First-principles data

ordered Hf0.5Zr0.5O2 (Pmmn, #59), +1.5% shear strain between [010] and [100] | DFT (PBEsol) | strain-induced change in total energy 1.345 meV per atom | shear stress τ 2.607 GPa